First-principles data

monoclinic zirconium(IV) oxide, Fe interstitial, net charge: +3, number of unpaired electrons: 3 by r²SCAN → interatomic separation r(Fe-O) for the 2 O atoms closest to Fe 1.81 Å, Fe–O stretching force constant for the 2 nearest O neighbors 13.4 eV/Å², 3rd to 4th shortest Fe–O interatomic distance 1.85 Å, radial force constant per pair for the 3rd to 4th shortest Fe–O distances 11.6 eV/Å², interatomic separation r(Fe-Zr) for the 2 Zr atoms closest to Fe 2.59 Å, Fe–Zr stretching force constant for the 2 nearest Zr neighbors 8.0 eV/Å²
shorted FeCAP made of (001)-oriented Pca21 Hf0.5Zr0.5O2 and (100)-oriented, oxygen-terminated RuO2 electrodes, 8 cation planes thick, ordered alloy, rutile RuO2 strained to fit the film, abrupt single-domain model, polarization counted from cubic fluorite, with 1 O added for each outermost cation at its top interface, polarized toward the top interface by RPBE on r²SCAN+rVV10 geometries (remark: the same calculation in HSE06 missed its lab check; carriers spilled into the film in r2SCAN+rVV10, so barriers and fields reflect a pinned band edge, not the interface) → n-type Schottky barrier with polarisation pointing away from the interface 3.26 eV, E_C − E_F at the interface that the polarisation points towards 4.69 eV, hole barrier height for polarization directed away from the interface 0.96 eV, hole Schottky barrier height with polarization pointing toward the interface -0.47 eV
4H-carborundum, As incorporated on the C sublattice, polytype: 4H, site: C (hexagonal), charge: +1 e by r²SCAN + T-matrix (remark: not checked against measurements; the defect's scattering is probably a little low; a charged defect's resonance can depend on the cell's size) → frequency of the lowest phonon-scattering resonance, sharp or broad, determined from scattering phase shifts 5.6 THz
oxidation by aqueous H2O2 plus F⁻ anion of the Si-Si back bond of SiH(OH)-Si on an edge of an H-capped Si10 cluster ((100) model), stepwise oxidation mechanism, with 3 additional explicit waters, etchant as a preformed complex at 1 M by LC-ωPBE-D3(BJ)/SMD//B3LYP-D4 (remark: this method missed its lab check; the change with temperature is unreliable) → log10 of the Eyring rate constant per bond (s⁻¹) at 80 °C and 1 M preassociated etchant -0.3
F adatom on Zn(0001) by PBEsol (remark: the same calculation in r2SCAN+rVV10 missed its lab check on barriers) → E_a for hopping along the fast-diffusion direction 0.054 eV
wurtzite ZnO (space group P63mc), N on O's site next to Sn on Zn's site, charge +1, Cs symmetry by RPBE at r²SCAN's lattice → mean N–Zn distance (defect N to 3 Zn neighbours) 1.959 Å
reaction Ru(EtCp)(dmpd)* + O* → Ru(cyclo[C(CH2CH3)CCHCHCH])(dmpd)* + OH* on Ru(10-15) precovered with 5.9 O per nm², 1.69 nm² cell, dmpd: 2,4-dimethylpentadienyl by harmonic transition-state theory on RPBE//rev-vdW-DF2 (remark: the layer rearranges into a higher form than its reference, and a lower one may exist; the barrier may be far too high, as the path may not begin at the reactant's lowest pose; the search may have missed a lower arrangement of the layer; may be too fast, as any rise to the separated fragments isn't counted) → log10 of the forward reaction rate per site in s⁻¹ at unit coverages and 200 °C -11.3, log10 of the forward reaction rate per site in s⁻¹ at unit coverages and 300 °C -7.1, log10 of the forward reaction rate per site in s⁻¹ at unit coverages and 400 °C -4.2
amorphous SiO2 surface model (OH coverage = 4.1 nm⁻²), band of the bend of CH bonded to two C and Ru (mixed with the C-C stretch of CH bonded to two C and Ru; the highest in wavenumber of 3 such; 2 modes per cell) at the reacting site before the step O-H* + O-Ru(EtCp)* → (O)2Ru* + EtCpH (earlier: Ru(EtCp)(dmpd) binds at O-H and loses dmpd as Hdmpd; dmpd = 2,4-dimethylpentadienyl), 1.5 nm² surface cell by rev-vdW-DF2 (remark: such values missed their lab check in r2SCAN+rVV10; one small patch, and a learned potential made the glass) → ω_harm (intensity-weighted mean) 1201 cm⁻¹
bare Al(111), band of the symmetric Mo-C stretch of C bonded to Mo and O (one mode per cell) at the reacting site after the step Mo(CO)6 → Mo(CO)5* + CO*, 1.1 nm² cell by r²SCAN+rVV10 (remark: such values missed their lab check in r2SCAN+rVV10; the product may have lower forms) → ω_harm 457 cm⁻¹
aluminium arsenide (AlAs) (space group F-43m, #216), As primary knock-on atom (PKA), primary knock-on atom with 4 bonds to Al, initial kinetic energy 17.2 eV, directed along [0.75 0.4 1], 54° from head-on with a bonded neighbor, aimed 1.4 Å wide of the As atom 3.8 Å ahead, one 144-atom simulation at 0 K by RPBE on r²SCAN geometries (remark: not checked against measurements) → total formation energy of the relaxed residual defects 6.89 eV
corundum (aluminum(III) oxide), vanadium incorporated on the Al sublattice, +2 charge state, 1 × 10²⁰ defects per cm³, excluding phonon scattering by free carriers by PBEsol (partly with r²SCAN force constants) + T-matrix and Boltzmann transport (remark: the same calculation in r2SCAN missed its lab check on dopants that give free carriers; the defect's scattering is probably a little low) → average phonon-defect scattering rate at 2 THz 0.58 ns⁻¹, average phonon-defect scattering rate at 3 THz 3.8 ns⁻¹, average phonon-defect scattering rate at 4 THz 20 ns⁻¹, average phonon-defect scattering rate at 6 THz 190 ns⁻¹, average phonon-defect scattering rate at 8 THz 150 ns⁻¹, average phonon-defect scattering rate at 12 THz 150 ns⁻¹
amorphous Ga-Zn mixed oxide with a molar Ga-to-Zn ratio of 5:1, 13 O atoms (those within 4 Å of the defect) at an O vacancy holding one H (charge +1; as H on metal; the missing O was bonded to 2 Ga and 1 Zn; nearest metals Ga at 1.8 Å, Ga at 2.2 Å, Zn at 2.4 Å, Ga at 2.9 Å and Ga at 3.1 Å) by r²SCAN (remark: not checked against measurements; a learned potential made the glass; without the cell's charged background, about 0.2 eV higher per unit of positive charge) → average initial-state O 1s BE shift vs. the same atoms in the defect-free cell 0.07 eV
Ge(100)-(2×1), with one H on each dimer atom, Zn atom (in C2H5Zn; bonded to C, and to Ge of the surface) of the adsorbed product of the step Ge-H* + ZnEt2 → Ge-ZnEt* + C2H6, coverage 0.78 per nm² by PBEsol ΔSCF on r²SCAN+rVV10 geometries (remark: not checked against measurements; the product may have lower forms) → Zn 2p3/2 CLS relative to Zn with 2 C neighbors in gaseous Zn(C2H5)2 -1.42 eV
unpassivated InP(110) surface, etch step SF6(g) → 2 F (each on 1 In) + SF4 (near the surface, with no covalent bond to it) (SF6 breaking its S-F bond), 1.47 nm² supercell by r²SCAN+rVV10 (remark: not checked against measurements; a spin crossing wasn't calculated; its electronic state is in doubt) → barrier height for the reverse reaction 1.48 eV
chlorine incorporated in place of oxygen in an amorphous InGaZnO4 network quenched at 3 kelvin per picosecond, averaged across sites by HISS (remark: a learned potential made the glass; not checked against measurements; some of the neutral vacancies are shallow in r2SCAN, and may ionise in a larger cell) → Fermi level, counted upwards from the conduction band minimum, at which the ion takes two electrons and parts into a neutral O vacancy and a distant ion (charge +1) 0.23 eV
fluorinated m-HfO2(-111) slab with F coverage of 18.3 nm⁻², one impact of a neutral 5 eV F atom, incidence normal to the surface, impact site 0.1 Å from the uppermost Hf atom, passing 0.54 Å from F sitting 1.8 Å above the top and 0.10 Å from Hf sitting at the top, target at 0 K by RPBE on r²SCAN geometries (remark: not checked against measurements; one trajectory, not a mean) → ΔE_final of the relaxed F-holding slab and everything that left it, at rest, relative to the untouched slab plus free F -0.62 eV
clean Pd(111), surface Pd atom (bonded to 9 Pd, and to W of the adsorbate; 0.1 Å above the adsorbate-free surface's top heavy atom; one of 2 alike) beside the adsorbed product of the step WCl5 → WCl4* + Cl*, coverage 0.95 × 10¹⁴ cm⁻² by RPBE ΔSCF on r²SCAN+rVV10 geometries (remark: its lab check passed, but had no case like this; the product may have lower forms) → Pd 3d5/2 core-level binding energy relative to E_F (calibrated against one experimental peak) 335.00 eV, XPS chemical shift of Pd 3d5/2 from the substrate component -0.09 eV
ruthenia (RuO2) (space group P42/mnm, #136), one P atom captured by the O monovacancy by RPBE on rescaled r²SCAN geometries (remark: not checked against measurements; run without spin, though r2SCAN would give the crystal moments) → base-10 logarithm of the number of vacancies per host atom needed to bind half of the phosphorus atoms at 100 °C -22.7, base-10 logarithm of the number of vacancies per host atom needed to bind half of the phosphorus atoms at 400 °C -12.7, base-10 logarithm of the number of vacancies per host atom needed to bind half of the phosphorus atoms at 800 °C -8.0
reaction NH2* + O* → NH* + OH* on the Rh(100) surface by rev-vdW-DF2 (remark: not checked against measurements) → reaction energy with each species adsorbed separately -0.20 eV
dangling bond of Si3≡Si• type near the Si(001)/HfSiO4 interface, 0.6 Å into the Si from interface 1, the upper (001) face of Si against HfSiO4, total charge 0, reaction: Si-H + H′2 → Si-H′ + HH′ by r²SCAN+rVV10 (remark: one path at one site in one model; the same calculation in HSE06 missed its lab check) → forward energy barrier 1.55 eV, backward barrier 1.55 eV, energy change of the reaction (products minus reactants) 0.00 eV
gaseous ZnMe(OAc), name: (acetato)(methyl)zinc by CCSD(T)//ωB97X-D3(BJ) (remark: not checked against measurements) → vertical IP 10.30 eV, adiabatic ionization energy 9.60 eV
oxidative attack of HO2⁻ on the Si-C bond of Si(OSiH3)(OH)2-CH3 (a low-k organosilicate cluster model) in aqueous solution, 3 extra explicit H2O, [etchant] = 1 M, multistep oxidation pathway by ωB97M-V/SMD//B3LYP-D4 (remark: this method missed its lab check; probably too high, as this functional overestimates saddles with a long O-O bond) → gas-phase electronic energy term in the Gibbs free energy barrier ΔG‡ at 25 °C 125.4 kJ/mol, continuum solvation correction ΔΔG_solv to the free-energy barrier at 25 °C 0.5 kJ/mol, ΔZPE‡ at 25 °C -1.7 kJ/mol, ΔH_therm contribution to ΔG‡(25 °C) -2.7 kJ/mol, entropy correction (-TΔS) to the Gibbs activation energy at 25 °C 9.0 kJ/mol
GaP (space group F-43m), recoiling P atom, bonded to 4 Ga, 144-atom cell at 0 K, kicked along [-0.08 -1 -0.75], 33° from pointing at a bonded neighbour, on a line that passes 0.6 Å from the P atom 3.8 Å ahead, one trajectory after a recoil of 20.6 eV by r²SCAN molecular dynamics → potential energy relative to the perfect crystal at 435.67 fs 12.77 eV, potential energy relative to the perfect crystal at 654.67 fs 11.95 eV, potential energy relative to the perfect crystal at 977.89 fs 10.37 eV
single-layer NbOI2-type TaOClBr in which Cl and Br occupy alternate bridge sites and each short metal pair straddles a bridging Cl, zero-polarization structure, full cell relaxation by LDA (remark: not checked against measurements; it has no polar well) → E − E_polar 0.0 meV per 8-atom cell